Cr3Si-type Mo3Os was studied in r2SCAN meta-GGA, where its total magnetic moment per atom equals 0.00 μ_B/atom.
NbWB(041) surface [Cmcm] was studied in r2SCAN meta-GGA, where its workfunction equals 4.98 eV.
Within r2SCAN meta-GGA, the (10-2) facet of BaVO2(PO4) [P21/c] is found to have an E_ads(H2O) on a metal or metalloid ion of -0.72 eV, an E_ads(NH3) on a metal or metalloid ion of -0.70 eV and a relative energy of adsorption ΔE_ad(H2O) − ΔE_ad(NH3) at a surface metal or metalloid ion of -0.02 eV.
Within r2SCAN+rVV10, NbSe2 [P63/mmc] is found to have a sliding barrier ΔE_slide of 2.75 meV/Å² and an interlayer slip barrier (harder-to-shear interface if there are two) of 2.75 meV/Å².
Within r2SCAN meta-GGA, VMnP [Pnma] is found to have a shear modulus of 115 GPa and a Young's modulus of 284 GPa.
AgHg3 [Cmcm] was studied in revTPSS, where its density equals 14.02 g/cc and its total DOS at the Fermi energy equals 0.32 per eV per atom.
Within r2SCAN meta-GGA, MgCo3 [Cmcm] (remark: the magnetic order is undecided) is found to have a maximum on-site magnetic moment of 2.00 μ_B, a net magnetization of 0.00 T, an absolute DOS spin polarization at E_F of 0.00 % and a min(E_non-FM) − E_FM of -3 meV per magnetic atom.
As measured, In2Se3 (P61) has a band gap of 1.81 eV (γ). Within HSE06 hybrid DFT, γ-In2Se3 [P61] is found to have a calculated bandgap energy of 1.95 eV.
Within the study of a defect (r2SCAN, against HSE06's band edges), nickel at an interstitial site in scheelite-type hafnium silicate is found to have an E_f(defect) at E_F = (E_V + E_C)/2 for the most favorable chemical potentials of 4.38 eV and a formation energy of interstitial Ni at mid-gap, referenced to elemental Ni of 4.38 eV.
Sr2CuGa2P3 [P-6m2] was studied in r2SCAN meta-GGA, where its bulk modulus B equals 68 GPa.
Within r2SCAN+D4, germanium selenide [Pnnm] is found to have a shear modulus of 20 GPa and a Young's modulus of 46 GPa.
LiGa4Al12As16 [I-43m] was studied in r2SCAN meta-GGA, where its bulk modulus B equals 69 GPa.
MnPt3Se7 [P-3] was studied in r2SCAN+rVV10, where its bulk modulus B equals 54 GPa.
Within r2SCAN+U, Mn8PdSi15O40 [P-1] (remark: the magnetic order is undecided) is found to have a maximum on-site magnetic moment of 4.20 μ_B, a net magnetization of 0.00 T and a min(E_non-FM) − E_FM of -1.9 meV per magnetic atom.
KTi12Sn2Bi4Sb8 [P6/mmm] was studied in r2SCAN+rVV10, where its flatness of the minimum-surface-energy crystal shape equals 4.19, its mean specific surface energy of the Wulff polyhedron equals 0.52 J/m2 and its formation energy ΔE_f for a 5 nm crystallite equals -0.320 eV/atom.
theta-tantalum nitride was studied in r2SCAN meta-GGA, where its total magnetic moment per atom equals 0.00 μ_B/atom.